Crystal  Space group  Method  Enthalpy of mixing ΔH_mix from the P63/mmc end members NiSn and NiIn [meV per atom]
Ni2InSn  P-6m2  RPA@r2SCAN  -1.944